{"formula": "Ga2O6Se", "sg": "P42/mnm", "xc": "DFT (r2SCAN)", "ΔEf [eV/atom]": -1.37}